Relaxed structures from a DFT study of a regular Si-O bond near the interface of monoclinic HfO2(001) on amorphous SiO2

They can include metastable forms and reference structures, such as a clean host or a free molecule. Learned potentials proposed many of the starting structures, and made any amorphous part.

A reaction's end (HHf50O178Si39, net moment 1 μB), relaxed in r2SCAN:
268
Lattice="11.4649 0 0 0.1224 11.5557 0 0 0 26.6217" pbc="T T T"
O 0.535 4.078 0.05
O 10.494 1.833 0.102
O 2.882 8.64 0.087
O 7.939 8.838 0.114
O 3.45 11.317 0.086
O 1.173 6.73 0.2
O 6.151 4.161 0.3
O 2.78 2.292 0.509
O 9.649 5.294 0.533
O 0.59 9.308 0.509
O 7.452 0.25 0.622
Hf 5.678 11.402 0.69
O 5.461 7.011 0.754
Hf 3.55 6.779 0.95
Hf 9.998 9.015 0.977
Hf 0.781 2.231 1.22
Hf 7.759 4.49 1.239
Hf 9.124 0.785 1.401
Hf 4.727 3.191 1.385
Hf 2.409 10.096 1.548
Hf 0.137 5.581 1.583
O 3.612 4.897 1.749
Hf 6.827 7.985 1.68
O 1.192 0.311 1.772
O 8.31 2.686 1.805
O 5.859 9.726 1.89
O 10.635 7.353 2.001
O 5.476 1.445 2.362
O 10.133 10.688 2.398
O 0.917 3.771 2.542
O 7.752 6.162 2.463
O 3.294 8.353 2.565
O 10.817 1.746 2.739
O 8.618 8.667 2.724
O 6.298 4.02 2.822
O 1.682 6.272 2.819
O 3.863 10.966 2.773
O 3.549 2.853 3.231
O 10.334 5.115 3.234
O 8.146 0.557 3.285
O 1.252 9.735 3.272
O 5.893 7.578 3.498
Hf 0.217 0.002 3.654
Hf 7.148 2.294 3.687
Hf 2.624 4.618 3.698
Hf 9.5 6.969 3.712
Hf 4.84 9.349 3.748
Hf 3.978 1.052 4.028
Hf 1.778 7.931 4.129
Hf 8.672 10.3 4.098
Hf 10.864 3.352 4.155
Hf 6.324 5.686 4.175
O 1.942 0.786 4.405
O 8.859 3.038 4.504
O 4.326 5.389 4.475
O 6.659 10.029 4.456
O 11.233 7.555 4.564
O 5.871 1.312 5.034
O 10.554 10.549 5.045
O 1.316 3.634 5.1
O 8.228 5.926 5.118
O 3.654 8.245 5.159
O 11.155 1.466 5.338
O 4.377 10.723 5.347
O 6.605 3.779 5.387
O 2.068 6.076 5.417
O 8.955 8.384 5.375
O 3.601 2.041 5.906
O 1.369 8.968 5.922
O 8.285 11.295 5.929
O 10.504 4.377 5.964
O 5.963 6.585 6.057
Hf 1.597 1.733 6.287
Hf 10.857 8.614 6.344
Hf 6.285 10.956 6.298
Hf 8.485 4.051 6.35
Hf 3.933 6.352 6.38
Hf 9.911 0.412 6.711
Hf 5.324 2.744 6.718
Hf 3.113 9.648 6.745
Hf 0.78 5.058 6.789
Hf 7.708 7.341 6.791
O 2.143 11.441 7.039
O 8.975 2.231 7.131
O 4.37 4.527 7.14
O 6.72 9.117 7.1
O 11.322 6.851 7.236
O 10.887 10.271 7.644
O 6.217 1.042 7.658
O 1.659 3.347 7.712
O 8.583 5.646 7.774
O 4.011 7.95 7.769
O 4.787 10.514 7.933
O 0.106 1.286 7.951
O 7.022 3.622 7.998
O 2.451 5.912 8.045
O 9.357 8.188 8.036
O 8.834 0.077 8.523
O 4.286 2.425 8.544
O 2.013 9.293 8.51
O 11.162 4.702 8.628
O 6.674 7.028 8.689
Hf 7.918 1.868 8.907
Hf 5.673 8.801 8.945
Hf 1.094 11.108 8.879
Hf 3.328 4.203 8.98
Hf 10.238 6.51 9.074
Hf 4.711 0.591 9.287
Hf 0.168 2.888 9.375
Hf 7.107 5.2 9.441
Hf 9.388 9.826 9.358
Hf 2.502 7.549 9.458
O 2.713 0.244 9.669
O 7.399 9.53 9.726
O 9.643 2.433 9.871
O 5.101 4.885 9.864
O 0.536 7.096 9.923
O 11.268 10.119 10.205
O 6.599 0.831 10.254
O 2.031 3.167 10.305
O 8.972 5.376 10.41
O 4.437 7.726 10.396
O 0.466 0.984 10.546
O 7.339 3.286 10.54
O 5.143 10.224 10.515
O 2.836 5.593 10.643
O 9.696 7.912 10.731
O 4.325 1.608 11.076
O 2.118 8.835 11.112
O 8.976 10.948 11.139
O 11.261 3.859 11.266
Hf 2.32 1.199 11.532
O 6.721 6.105 11.527
Hf 9.222 3.618 11.597
Hf 4.715 5.91 11.638
Hf 7.067 10.449 11.605
Hf 0.122 8.244 11.714
Hf 6.138 2.185 11.798
Hf 10.759 11.527 11.834
Hf 3.863 9.457 11.905
Hf 1.562 4.582 12.04
Hf 8.422 7.018 12.378
O 7.534 8.747 12.372
O 3.036 11.136 12.359
O 5.013 3.841 12.496
O 1.471 6.872 12.576
O 11.01 9.827 12.715
O 9.647 1.647 12.8
O 2.544 2.878 12.849
O 7.217 0.657 12.882
O 4.015 7.707 13.012
O 0.707 0.655 13.145
O 7.614 3.063 13.054
O 9.363 4.924 13.101
O 5.469 10.491 13.091
O 10.494 7.061 13.174
O 3.294 5.386 13.282
Si 4.001 3.083 13.549
O 4.782 1.577 13.615
Si 2.722 6.878 13.599
Si 8.257 1.695 13.651
O 0.489 4.773 13.668
Si 10.598 5.576 13.947
Si 5.039 0.028 14.248
O 1.606 9.82 14.268
O 8.088 6.923 14.36
Si 0.845 11.291 14.466
O 3.879 3.499 15.061
O 2.297 7.399 15.077
O 3.939 11.001 15.091
O 10.798 11.04 15.052
O 8.209 1.665 15.275
O 6.146 0.232 15.396
O 10.415 5.388 15.549
Si 1.6 8.793 15.539
O 8.947 9.138 15.528
O 1.542 0.415 15.711
Si 8.235 7.678 15.76
O 11.509 8.642 15.934
Si 10.343 9.787 15.99
Si 6.895 1.377 16.237
Si 2.91 11.112 16.315
O 6.003 2.733 16.424
O 6.773 7.852 16.407
Si 4.61 3.579 16.485
H 10.803 2.236 16.649
O 2.425 9.595 16.697
O 4.786 5.158 16.762
O 9.057 6.937 16.978
Si 10.269 5.876 17.081
O 3.543 2.972 17.525
O 10.227 10.334 17.49
O 3.434 0.317 17.574
O 0.178 6.582 17.57
O 7.21 0.783 17.707
O 4.581 7.71 17.653
Si 6.093 8.316 17.779
Si 4.218 6.145 17.921
O 6.327 9.904 17.862
O 2.64 5.981 18.12
O 10.017 4.72 18.234
Si 3.092 1.689 18.379
O 1.516 1.701 18.698
Si 7.038 11.08 18.718
Si 1.227 6.375 18.774
Si 10.071 10.585 19.064
O 5.001 5.655 19.247
O 6.668 7.697 19.18
O 10.749 0.374 19.448
O 8.475 10.684 19.376
O 1.374 7.728 19.628
O 3.99 1.734 19.704
Si 10.723 4.396 19.692
O 0.67 5.192 19.727
Si 0.391 1.474 19.847
O 10.768 9.377 19.896
O 5.95 11.375 19.875
O 11.026 2.843 19.976
Si 6.16 6.433 20.052
O 7.404 5.459 20.328
Si 0.749 8.927 20.486
O 1.828 10.147 20.452
Si 4.832 0.786 20.695
O 9.816 4.869 20.951
O 1.188 1.019 21.208
O 5.86 1.709 21.519
O 5.476 6.822 21.481
O 3.686 0.001 21.571
Si 8.344 5.018 21.568
Si 2.201 11.254 21.593
O 5.231 4.191 21.977
O 0.563 8.486 22.04
O 7.762 3.597 22.157
Si 6.26 3.002 22.377
Si 5.039 5.696 22.56
O 8.304 6.192 22.71
O 1.714 10.618 23.027
O 3.546 5.824 23.099
Si 0.75 9.333 23.405
O 6.067 2.481 23.908
O 6.002 5.818 23.857
O 10.774 9.801 23.948
Si 7.39 6.596 24.006
O 10.126 0.692 24.326
O 7.105 8.159 24.267
O 11.239 2.977 24.412
O 1.705 4.682 24.356
O 8.276 10.403 24.499
O 3.535 1.426 24.585
Si 3.217 5.174 24.557
O 1.34 8.402 24.589
O 10.702 5.491 24.756
Si 9.806 10.756 24.8
Si 4.811 2.429 24.902
O 4.136 3.886 24.934
Si 0.33 4.353 25.062
Si 11.092 1.603 25.202
O 8.136 6.016 25.33
Si 7.269 9.409 25.301
O 1.127 1.057 25.663
O 3.451 6.223 25.705
O 5.937 10.196 25.722
Si 9.685 6.208 25.783
Si 2.76 1.087 25.973
O 10.138 7.72 26.002
Si 1.383 8.213 26.189
O 5.218 1.826 26.372
O 9.975 10.76 26.419

A reaction's end (HHf50O178Si39, net moment 1 μB), relaxed in r2SCAN:
268
Lattice="11.4649 0 0 0.1224 11.5557 0 0 0 26.6217" pbc="T T T"
O 10.499 1.833 0.104
O 0.54 4.078 0.052
O 2.887 8.641 0.089
O 7.944 8.838 0.115
O 3.455 11.318 0.089
O 1.177 6.73 0.202
O 6.156 4.162 0.302
O 2.784 2.293 0.511
O 9.653 5.294 0.534
O 0.594 9.309 0.511
O 7.457 0.25 0.623
Hf 5.682 11.403 0.693
O 5.465 7.012 0.754
Hf 3.555 6.78 0.952
Hf 10.002 9.015 0.978
Hf 0.786 2.231 1.223
Hf 7.765 4.49 1.241
Hf 9.129 0.785 1.403
Hf 4.733 3.191 1.387
Hf 0.142 5.582 1.585
Hf 2.414 10.096 1.55
Hf 6.831 7.986 1.681
O 1.198 0.311 1.774
O 8.315 2.686 1.807
O 3.619 4.898 1.752
O 5.864 9.726 1.892
O 10.64 7.353 2.003
O 5.481 1.445 2.363
O 10.138 10.688 2.4
O 0.922 3.771 2.544
O 7.757 6.163 2.464
O 3.299 8.353 2.567
O 10.822 1.746 2.742
O 8.623 8.667 2.726
O 6.303 4.019 2.824
O 1.687 6.272 2.822
O 3.868 10.966 2.775
O 3.554 2.853 3.233
O 10.339 5.115 3.235
O 8.15 0.557 3.286
O 1.257 9.735 3.274
O 5.896 7.577 3.498
Hf 0.223 0.002 3.656
Hf 7.153 2.294 3.689
Hf 2.63 4.617 3.701
Hf 9.505 6.969 3.714
Hf 4.846 9.349 3.75
Hf 3.984 1.053 4.031
Hf 1.784 7.931 4.132
Hf 8.678 10.301 4.099
Hf 10.87 3.352 4.158
Hf 6.328 5.686 4.176
O 1.947 0.786 4.409
O 8.865 3.038 4.506
O 4.332 5.387 4.48
O 6.665 10.028 4.458
O 11.238 7.555 4.565
O 5.876 1.313 5.036
O 10.559 10.549 5.047
O 1.322 3.634 5.103
O 8.233 5.926 5.118
O 3.66 8.245 5.162
O 11.161 1.467 5.34
O 6.611 3.779 5.389
O 2.075 6.076 5.422
O 8.961 8.385 5.377
O 4.383 10.723 5.35
O 3.606 2.042 5.909
O 1.374 8.969 5.924
O 8.29 11.296 5.93
O 10.51 4.378 5.966
O 5.968 6.588 6.056
Hf 1.603 1.733 6.29
Hf 10.862 8.614 6.346
Hf 6.29 10.956 6.3
Hf 8.49 4.052 6.352
Hf 3.939 6.351 6.385
Hf 9.916 0.413 6.712
Hf 5.329 2.745 6.721
Hf 3.119 9.647 6.749
Hf 0.788 5.056 6.792
Hf 7.712 7.342 6.792
O 2.149 11.44 7.043
O 8.981 2.232 7.132
O 4.381 4.53 7.148
O 6.726 9.12 7.103
O 11.329 6.851 7.236
O 10.892 10.271 7.646
O 6.221 1.042 7.66
O 1.666 3.345 7.715
O 8.589 5.648 7.772
O 4.017 7.949 7.774
O 4.791 10.514 7.937
O 0.111 1.284 7.953
O 7.028 3.62 7.998
O 9.363 8.188 8.037
O 2.458 5.911 8.054
O 8.836 0.076 8.522
O 4.292 2.427 8.549
O 2.019 9.291 8.513
O 11.168 4.702 8.628
O 6.676 7.029 8.684
Hf 7.923 1.869 8.908
Hf 5.677 8.801 8.949
Hf 1.099 11.105 8.881
Hf 3.342 4.208 8.992
Hf 10.246 6.508 9.072
Hf 4.715 0.591 9.289
Hf 0.175 2.888 9.376
Hf 7.111 5.204 9.441
Hf 9.39 9.828 9.358
Hf 2.511 7.547 9.466
O 2.718 0.243 9.673
O 7.404 9.527 9.731
O 9.65 2.431 9.871
O 5.109 4.883 9.88
O 0.541 7.097 9.927
O 11.269 10.119 10.207
O 6.603 0.832 10.255
O 2.038 3.172 10.309
O 8.985 5.372 10.403
O 4.446 7.731 10.407
O 0.471 0.984 10.548
O 7.346 3.285 10.541
O 5.148 10.229 10.518
O 2.849 5.6 10.658
O 9.698 7.912 10.735
O 4.328 1.607 11.079
O 2.119 8.842 11.113
O 8.977 10.95 11.14
O 11.266 3.857 11.266
Hf 2.323 1.201 11.534
O 6.746 6.113 11.49
Hf 9.228 3.618 11.595
Hf 7.069 10.451 11.608
Hf 4.735 5.915 11.67
Hf 0.125 8.252 11.714
Hf 6.141 2.187 11.797
Hf 10.76 11.532 11.835
Hf 3.862 9.463 11.907
Hf 1.567 4.584 12.041
Hf 8.434 7.023 12.364
O 7.538 8.748 12.376
O 3.036 11.14 12.367
O 5.006 3.838 12.495
O 1.462 6.879 12.579
O 11.009 9.833 12.717
O 9.646 1.652 12.801
O 7.218 0.661 12.884
O 2.542 2.876 12.855
O 3.995 7.721 13.02
O 0.703 0.657 13.149
O 7.613 3.068 13.058
O 9.362 4.933 13.094
O 5.471 10.491 13.096
O 10.488 7.071 13.183
O 3.278 5.389 13.292
O 4.782 1.576 13.618
Si 4 3.078 13.552
Si 2.709 6.883 13.604
Si 8.257 1.7 13.653
O 0.485 4.777 13.665
H 5.878 6.075 13.843
Si 10.596 5.58 13.944
Si 5.039 0.027 14.252
O 1.601 9.822 14.274
O 8.07 6.914 14.357
Si 0.84 11.292 14.47
O 3.885 3.503 15.062
O 2.287 7.399 15.085
O 3.939 11.003 15.096
O 10.794 11.041 15.059
O 8.211 1.669 15.277
O 6.147 0.234 15.398
O 10.409 5.387 15.545
Si 1.595 8.795 15.544
O 8.946 9.128 15.513
O 1.539 0.418 15.714
Si 8.227 7.674 15.755
O 11.505 8.643 15.941
Si 10.335 9.783 15.989
Si 6.897 1.379 16.239
Si 2.906 11.114 16.318
O 6.006 2.737 16.427
O 6.767 7.854 16.404
Si 4.612 3.582 16.488
O 2.421 9.598 16.702
O 4.789 5.162 16.764
O 9.048 6.931 16.974
Si 10.263 5.873 17.078
O 3.544 2.976 17.526
O 10.199 10.321 17.491
O 3.429 0.32 17.577
O 0.17 6.58 17.569
O 7.211 0.784 17.709
O 4.578 7.713 17.654
Si 6.091 8.319 17.779
Si 4.214 6.149 17.921
O 6.331 9.905 17.863
O 2.635 5.985 18.114
O 10.013 4.713 18.228
Si 3.088 1.694 18.379
O 1.51 1.711 18.693
Si 7.036 11.084 18.72
Si 1.221 6.372 18.771
Si 10.064 10.583 19.064
O 6.667 7.696 19.178
O 4.992 5.66 19.251
O 10.751 0.372 19.432
O 8.47 10.691 19.388
O 1.365 7.723 19.629
O 3.982 1.739 19.707
Si 10.719 4.392 19.688
O 0.668 5.184 19.72
Si 0.387 1.473 19.842
O 10.763 9.378 19.899
O 5.942 11.38 19.871
O 11.015 2.838 19.974
Si 6.156 6.434 20.053
O 7.4 5.458 20.326
Si 0.744 8.924 20.487
O 1.826 10.142 20.451
Si 4.826 0.789 20.695
O 9.813 4.872 20.945
O 1.183 1.015 21.202
O 5.855 1.711 21.519
O 5.478 6.825 21.483
O 3.682 0.002 21.569
Si 8.342 5.018 21.564
Si 2.197 11.252 21.59
O 5.233 4.194 21.979
O 0.561 8.484 22.042
O 7.762 3.596 22.153
Si 6.26 3.003 22.377
Si 5.041 5.698 22.563
O 8.304 6.192 22.707
O 1.71 10.618 23.025
O 3.548 5.827 23.103
Si 0.749 9.332 23.407
O 6.071 2.482 23.908
O 6.005 5.82 23.859
Si 7.394 6.598 24.005
O 10.774 9.799 23.95
O 10.132 0.691 24.328
O 7.111 8.16 24.266
O 11.244 2.976 24.414
O 1.709 4.68 24.358
O 8.278 10.406 24.501
O 3.539 1.426 24.587
Si 3.221 5.174 24.559
O 1.343 8.403 24.59
O 10.707 5.491 24.758
Si 9.808 10.757 24.803
Si 4.815 2.429 24.904
O 4.141 3.886 24.935
Si 0.335 4.352 25.064
Si 11.097 1.602 25.204
O 8.142 6.017 25.328
Si 7.273 9.41 25.303
O 1.132 1.057 25.665
O 3.455 6.223 25.708
O 5.941 10.195 25.724
Si 9.69 6.209 25.783
Si 2.765 1.087 25.975
O 10.143 7.72 26.004
Si 1.387 8.214 26.19
O 5.223 1.827 26.374
O 9.979 10.76 26.421

A reaction's end (HHf50O178Si39, net moment 1 μB), relaxed in r2SCAN:
268
Lattice="11.4649 0 0 0.1224 11.5557 0 0 0 26.6217" pbc="T T T"
O 10.493 1.839 0.104
O 0.532 4.09 0.055
O 2.884 8.657 0.087
O 7.938 8.844 0.107
O 3.454 11.331 0.096
O 1.184 6.74 0.204
O 6.152 4.176 0.304
O 2.779 2.308 0.516
O 9.637 5.309 0.523
O 0.59 9.316 0.516
O 7.458 0.258 0.621
Hf 5.683 11.412 0.684
O 5.463 7.024 0.753
Hf 3.552 6.793 0.941
Hf 9.995 9.028 0.977
Hf 0.779 2.243 1.227
Hf 7.758 4.504 1.246
Hf 9.123 0.801 1.408
Hf 4.727 3.206 1.393
Hf 0.133 5.596 1.586
Hf 2.407 10.107 1.557
O 3.605 4.913 1.746
Hf 6.823 8.004 1.682
O 1.192 0.325 1.781
O 8.308 2.699 1.81
O 5.847 9.742 1.886
O 10.631 7.367 2.003
O 5.473 1.457 2.368
O 10.13 10.703 2.399
O 0.912 3.785 2.544
O 7.747 6.18 2.463
O 3.288 8.363 2.567
O 10.814 1.759 2.745
O 8.614 8.685 2.724
O 6.294 4.034 2.825
O 1.667 6.286 2.832
O 3.852 10.978 2.789
O 3.547 2.871 3.237
O 10.324 5.13 3.23
O 8.144 0.576 3.289
O 1.244 9.749 3.278
O 5.894 7.601 3.502
Hf 0.21 0.016 3.665
Hf 7.142 2.309 3.693
Hf 2.621 4.638 3.703
Hf 9.496 6.987 3.717
Hf 4.836 9.367 3.756
Hf 3.971 1.069 4.036
Hf 1.773 7.949 4.139
Hf 8.665 10.318 4.106
Hf 10.861 3.369 4.159
Hf 6.32 5.704 4.176
O 1.934 0.8 4.416
O 8.854 3.051 4.509
O 4.32 5.421 4.469
O 6.648 10.064 4.454
O 11.227 7.572 4.577
O 5.866 1.333 5.045
O 1.312 3.657 5.097
O 8.222 5.951 5.116
O 10.547 10.571 5.057
O 3.647 8.271 5.163
O 11.149 1.49 5.351
O 6.597 3.798 5.388
O 2.067 6.103 5.429
O 8.95 8.413 5.374
O 4.368 10.744 5.36
O 3.596 2.051 5.914
O 1.365 9.002 5.932
O 8.274 11.318 5.936
O 10.498 4.405 5.96
O 5.956 6.602 6.057
Hf 1.593 1.754 6.293
Hf 6.272 10.998 6.305
Hf 8.479 4.054 6.355
Hf 3.932 6.376 6.386
Hf 10.85 8.647 6.353
Hf 9.887 0.448 6.731
Hf 5.316 2.772 6.729
Hf 0.771 5.083 6.787
Hf 7.701 7.371 6.787
Hf 3.108 9.676 6.756
O 8.957 2.25 7.148
O 4.33 4.537 7.117
O 6.704 9.152 7.08
O 2.146 11.472 7.073
O 11.345 6.893 7.256
O 6.196 1.069 7.683
O 1.645 3.371 7.699
O 10.879 10.3 7.67
O 8.588 5.668 7.762
O 4 7.98 7.768
O 0.093 1.3 7.965
O 7.011 3.638 7.991
O 9.356 8.213 8.031
O 4.775 10.555 7.956
O 2.444 5.936 8.074
O 8.819 0.112 8.542
O 2.002 9.319 8.538
O 4.272 2.466 8.563
O 11.153 4.729 8.61
O 6.682 7.086 8.664
Hf 5.688 8.856 8.927
Hf 1.097 11.15 8.911
Hf 7.865 1.884 8.97
Hf 3.311 4.227 8.988
Hf 10.238 6.53 9.077
Hf 4.701 0.638 9.33
Hf 0.121 2.903 9.353
Hf 7.153 5.232 9.398
Hf 9.413 9.859 9.36
Hf 2.485 7.577 9.456
O 2.704 0.287 9.725
O 7.412 9.575 9.705
O 9.592 2.513 9.829
O 5.089 5.024 9.756
O 0.557 7.036 9.987
O 11.299 10.138 10.236
O 6.551 0.84 10.304
O 1.969 3.22 10.282
O 8.979 5.438 10.415
O 4.435 7.793 10.373
O 5.146 10.251 10.545
O 0.456 1.029 10.583
O 7.177 3.445 10.562
O 2.86 5.605 10.721
O 9.742 7.962 10.709
O 4.307 1.692 11.126
O 2.119 8.813 11.15
O 9.008 10.979 11.131
O 11.159 3.872 11.221
O 6.755 6.198 11.443
Hf 4.803 6.023 11.489
Hf 2.349 1.257 11.586
Hf 9.079 3.535 11.603
Hf 7.1 10.454 11.602
Hf 0.135 8.271 11.732
Hf 6.144 2.208 11.892
Hf 1.353 4.658 11.914
Hf 3.878 9.46 11.92
Hf 10.771 11.553 11.873
Hf 8.485 7.014 12.313
O 7.649 8.762 12.325
O 3.079 11.145 12.364
O 4.983 4.056 12.519
O 1.479 6.837 12.624
O 2.502 3.086 12.793
O 11.028 9.848 12.757
O 7.247 0.561 12.945
O 9.651 1.644 12.868
O 4 7.605 12.985
O 9.276 4.917 13.09
O 10.514 7.019 13.12
O 5.54 10.208 13.148
O 0.771 0.688 13.163
O 7.531 3.023 13.233
Si 3.725 3.86 13.52
O 0.411 4.719 13.636
O 4.865 1.168 13.717
Si 8.247 1.634 13.702
O 3.182 5.359 13.717
Si 2.693 6.906 13.666
Si 10.531 5.535 13.923
O 8.157 6.977 14.322
O 1.644 9.816 14.296
H 4.481 1.787 14.373
Si 5.314 11.224 14.373
Si 0.956 11.323 14.48
O 4.035 3.192 14.937
O 2.294 7.436 15.133
O 10.929 11.112 15.132
O 4.102 10.624 15.242
O 8.239 1.546 15.333
O 10.397 5.395 15.537
O 8.95 9.243 15.48
O 6.414 11.504 15.513
O 1.79 0.423 15.64
Si 1.551 8.803 15.576
Si 8.284 7.753 15.704
O 11.453 8.639 15.897
Si 10.353 9.845 15.986
Si 6.953 1.195 16.293
O 6.812 7.89 16.344
O 5.985 2.518 16.448
Si 4.628 3.408 16.445
Si 3.003 10.993 16.354
O 4.727 5.008 16.642
O 2.304 9.582 16.792
O 9.122 7.04 16.938
Si 10.29 5.928 17.057
O 3.495 2.845 17.431
O 0.233 6.586 17.537
O 10.213 10.342 17.502
O 3.524 0.209 17.607
O 4.625 7.58 17.565
Si 6.115 8.239 17.74
O 7.262 0.681 17.791
Si 4.243 6.022 17.837
O 6.296 9.822 17.942
O 2.671 5.906 18.107
O 10.015 4.783 18.22
Si 3.11 1.587 18.365
O 1.532 1.557 18.676
Si 1.267 6.359 18.754
Si 7.046 10.979 18.79
O 5.079 5.496 19.117
O 6.703 7.564 19.105
Si 10.075 10.534 19.086
O 8.482 10.559 19.437
O 10.714 0.341 19.494
O 1.448 7.708 19.614
O 4.03 1.712 19.672
Si 10.733 4.396 19.658
O 0.676 5.199 19.712
Si 0.387 1.434 19.827
O 11.062 2.834 19.864
O 10.82 9.322 19.866
O 5.96 11.317 19.936
Si 6.176 6.312 19.977
O 7.421 5.364 20.313
Si 0.801 8.9 20.474
O 1.853 10.145 20.45
Si 4.846 0.773 20.704
O 9.836 4.811 20.945
O 1.177 1.019 21.205
O 5.431 6.74 21.363
O 5.882 1.697 21.515
O 3.679 0.027 21.581
Si 8.366 4.98 21.566
Si 2.199 11.259 21.595
O 5.235 4.155 21.979
O 0.602 8.471 22.031
O 7.779 3.579 22.193
Si 6.275 2.981 22.39
Si 5.033 5.674 22.517
O 8.32 6.194 22.666
O 1.709 10.62 23.024
O 3.549 5.813 23.079
Si 0.752 9.329 23.397
O 6.011 5.855 23.793
O 6.072 2.458 23.916
O 10.767 9.796 23.919
Si 7.408 6.614 23.964
O 7.126 8.175 24.24
O 10.146 0.692 24.321
O 11.243 2.985 24.418
O 1.718 4.68 24.365
Si 3.229 5.182 24.549
O 8.282 10.419 24.493
O 3.533 1.44 24.594
O 1.336 8.41 24.592
O 10.717 5.505 24.755
Si 9.816 10.757 24.79
Si 4.814 2.435 24.909
O 4.159 3.901 24.923
Si 0.338 4.361 25.066
Si 11.096 1.609 25.206
O 8.148 6.025 25.285
Si 7.276 9.418 25.291
O 1.13 1.067 25.672
O 3.464 6.241 25.69
O 5.943 10.205 25.712
Si 9.686 6.22 25.771
Si 2.762 1.1 25.984
O 10.14 7.73 26.001
Si 1.383 8.226 26.193
O 5.218 1.839 26.381
O 9.985 10.76 26.408
